Formula; Case; Method; Remark; Quadrupole coupling C_Q of ⁶⁷Zn [MHz]
In-Ga-Zn oxide (amorphous, 1:1:2 metal atomic ratio); Zn atom (bonded to 5 O at 2.01 to 2.18 Å), defect-free, quenched sample 6; LAK on r2SCAN geometries; "such values missed their lab check; a learned potential made the glass"; -10.0